[the Boltzmann equation for a metal (on r2SCAN's electron-phonon coupling, with PBEsol's spin-orbit correction)] La7Pb3O2 (Cmmm): electron mean free path λ at 300 K (r2SCAN, with any SOC correction) = 2.9 nm, ρph(300 K) = 75.53 μΩ cm, r2SCAN resistivity of a square wire of width 8 nm at 300 K, including any spin-orbit correction = 63.0 μΩ cm, Drude momentum relaxation time of electrons at 300 K in r2SCAN, with any spin-orbit coupling correction included = 7.1 fs, maximum-to-minimum directional resistivity ratio from r2SCAN with any spin-orbit coupling correction = 2.71, lowest principal value of ρe-ph at 300 K from r2SCAN with any correction for spin-orbit interaction = 54.65 μΩ cm
[phonons alone in r2SCAN, at 300 K] CaY2S3 (P-3m1): electron mean free path λ at 300 K (r2SCAN, with any SOC correction) = 5.5 nm, ρph(300 K) from r2SCAN with any SOC correction = 48.97 μΩ cm
[the Boltzmann equation for a metal (on r2SCAN's electron-phonon coupling, with PBEsol's spin-orbit correction)] Sc5Te8 (C2/m): electron mean free path λ at 300 K (r2SCAN, with any SOC correction) = 8.8 nm, ρph(300 K) from r2SCAN with any SOC correction = 67.29 μΩ cm, r2SCAN resistivity of a square wire of width 8 nm at 300 K, including any spin-orbit correction = 109.8 μΩ cm, Drude momentum relaxation time of electrons at 300 K in r2SCAN, with any spin-orbit coupling correction included = 20.7 fs, ratio of the resistivity along the least conductive direction to that along the most conductive = 2.18, lowest principal resistivity ρ_min at 300 K (phonon scattering only) = 55.05 μΩ cm
[phonons alone in r2SCAN, at 300 K] NaCl-type InAs: electron mean free path λ at 300 K (r2SCAN, with any SOC correction) = 3.2 nm, ρph(300 K) from r2SCAN with any SOC correction = 33.95 μΩ cm
[the Boltzmann equation for a metal (on r2SCAN's electron-phonon coupling, with PBEsol's spin-orbit correction)] Ge5Te6 (R-3m): electron mean free path λ at 300 K (r2SCAN, with any SOC correction) = 2.4 nm, ρph(300 K) from r2SCAN with any SOC correction = 133.13 μΩ cm, r2SCAN resistivity of a square wire of width 8 nm at 300 K, including any spin-orbit correction = 135.6 μΩ cm, Drude momentum relaxation time of electrons at 300 K in r2SCAN, with any spin-orbit coupling correction included = 4.7 fs, ratio of the resistivity along the least conductive direction to that along the most conductive = 1.93, lowest principal resistivity ρ_min at 300 K (phonon scattering only) = 111.77 μΩ cm
[phonons alone in r2SCAN, at 300 K] BaPd2P2 (I4/mmm): electron mean free path λ at 300 K (r2SCAN, with any SOC correction) = 2.3 nm, ρph(300 K) from r2SCAN with any SOC correction = 78.61 μΩ cm
[phonons alone in r2SCAN, at 300 K] TiVGaC (P-3m1): electron mean free path λ at 300 K (r2SCAN, with any SOC correction) = 9.2 nm, ρph(300 K) from r2SCAN with any SOC correction = 32.00 μΩ cm
[the Boltzmann equation for a metal (on r2SCAN's electron-phonon coupling, with PBEsol's spin-orbit correction)] W2BeB (Amm2): electron mean free path λ at 300 K (r2SCAN, with any SOC correction) = 6.8 nm, ρph(300 K) from r2SCAN with any SOC correction = 16.20 μΩ cm, r2SCAN resistivity of a square wire of width 8 nm at 300 K, including any spin-orbit correction = 21.0 μΩ cm, Drude momentum relaxation time of electrons at 300 K in r2SCAN, with any spin-orbit coupling correction included = 9.1 fs, maximum-to-minimum directional resistivity ratio from r2SCAN with any spin-orbit coupling correction = 1.75, lowest principal value of ρe-ph at 300 K from r2SCAN with any correction for spin-orbit interaction = 12.51 μΩ cm
[phonons alone in r2SCAN, at 300 K] MoAlSi (P3_212): electron mean free path λ at 300 K (r2SCAN, with any SOC correction) = 4.4 nm, ρph(300 K) from r2SCAN with any SOC correction = 47.00 μΩ cm
[the Boltzmann equation for a metal (on r2SCAN's electron-phonon coupling, with PBEsol's spin-orbit correction)] ScHf3 (P6_3/mmc): electron mean free path λ at 300 K (r2SCAN, with any SOC correction) = 5.0 nm, ρph(300 K) from r2SCAN with any SOC correction = 47.55 μΩ cm, r2SCAN resistivity of a square wire of width 8 nm at 300 K, including any spin-orbit correction = 53.1 μΩ cm, Drude momentum relaxation time of electrons at 300 K in r2SCAN, with any spin-orbit coupling correction included = 11.0 fs, maximum-to-minimum directional resistivity ratio from r2SCAN with any spin-orbit coupling correction = 1.02, lowest principal value of ρe-ph at 300 K from r2SCAN with any correction for spin-orbit interaction = 47.25 μΩ cm
[phonons alone in r2SCAN, at 300 K] Ti5Ge3 (P6_3/mcm): electron mean free path λ at 300 K (r2SCAN, with any SOC correction) = 4.4 nm, ρph(300 K) from r2SCAN with any SOC correction = 56.16 μΩ cm
[phonons alone in r2SCAN, at 300 K] NaTl-type LiCd (Fd-3m): electron mean free path λ at 300 K (r2SCAN, with any SOC correction) = 12.8 nm, ρph(300 K) from r2SCAN with any SOC correction = 8.28 μΩ cm
[phonons alone in r2SCAN, at 300 K] La4Cu3O4S4 (I-42m): electron mean free path λ at 300 K (r2SCAN, with any SOC correction) = 4.6 nm, ρph(300 K) = 103.85 μΩ cm
[the Boltzmann equation for a metal (on r2SCAN's electron-phonon coupling, with PBEsol's spin-orbit correction)] Hf3AlN (Cmcm): electron mean free path λ at 300 K (r2SCAN, with any SOC correction) = 5.1 nm, ρph(300 K) from r2SCAN with any SOC correction = 31.60 μΩ cm, r2SCAN resistivity of a square wire of width 8 nm at 300 K, including any spin-orbit correction = 20.0 μΩ cm, Drude momentum relaxation time of electrons at 300 K in r2SCAN, with any spin-orbit coupling correction included = 10.6 fs, ratio of the resistivity along the least conductive direction to that along the most conductive = 8.94, lowest principal resistivity ρ_min at 300 K (phonon scattering only) = 15.20 μΩ cm
[phonons alone in r2SCAN, at 300 K] Y3ZrN4 (Cmmm): electron mean free path λ at 300 K (r2SCAN, with any SOC correction) = 12.2 nm, ρph(300 K) from r2SCAN with any SOC correction = 16.48 μΩ cm
[the Boltzmann equation for a metal (on r2SCAN's electron-phonon coupling, with PBEsol's spin-orbit correction)] D03 TaW3: electron mean free path λ at 300 K (r2SCAN, with any SOC correction) = 23.2 nm, ρph(300 K) from r2SCAN with any SOC correction = 5.05 μΩ cm, r2SCAN resistivity of a square wire of width 8 nm at 300 K, including any spin-orbit correction = 21.3 μΩ cm, Drude momentum relaxation time of electrons at 300 K in r2SCAN, with any spin-orbit coupling correction included = 22.2 fs, maximum-to-minimum directional resistivity ratio from r2SCAN with any spin-orbit coupling correction = 1.00, lowest principal value of ρe-ph at 300 K from r2SCAN with any correction for spin-orbit interaction = 5.05 μΩ cm